Computed values

| Compound | Symmetry | Case | Functional | Remark | Result |
|---|---|---|---|---|---|
| tetragonal RuNi8 | I4/mmm | (100) surface, 11.2 Å slab | HSE | doubtful: it includes the strain energy of another functional's geometry | surface energy γ 1.69 J/m2 |
| monoclinic ordered CsNa0.5Li1.5As | Pm | neutral Na_As (next to 4 Li and 2 Na), pure-element reservoirs, 32-atom supercell | PET-OMat-S (machine-learned potential) | - | energy of formation 3.46 eV |